Q: What does r2SCAN give for trigonal BaZnOSe in P3m1?
A: The field gradient Vzz (Ba) is 13.8 ×10²¹ V/m², the field gradient's asymmetry (Ba) is 0.00, the quadrupole coupling size (Ba) is 79.0 MHz, the highest NQR line (Ba) is 39.5 MHz, the field gradient Vzz (Zn) is -7.25 ×10²¹ V/m² and the field gradient's asymmetry (Zn) is 0.00.

Task: estimate the r2SCAN result for hexagonal Nb₄C₂BiAs in P6̄m2.
Answer: plasma frequency 4.39 eV, rms Fermi velocity 5.21 ×10⁵ m/s, resistivity times mean free path 14.7 ×10⁻¹⁶ Ω m², lowest plasma frequency 4.34 eV, highest plasma frequency 4.49 eV and resistivity times mean free path along best axis 14.3 ×10⁻¹⁶ Ω m²